According to Stillinger-Weber (force field), Zn3CdHg6S2Te8 in Cm (remark: doubtful: the cell and its end members may not have kept one structure) has an alloy formation enthalpy from the R3m parent compounds Cd$_2$Hg$_3$STe$_4$ and Zn$_2$Hg$_3$STe$_4$ of -11.21 meV per atom.

At the HSE06 level, ZnCdHg$_3$STe$_4$ in Cm, #8 (remark: doubtful: it includes the strain energy of another functional's geometry) shows an alloy formation enthalpy from the R3m parent compounds Cd$_2$Hg$_3$STe$_4$ and Zn$_2$Hg$_3$STe$_4$ of -1.623 meV per atom.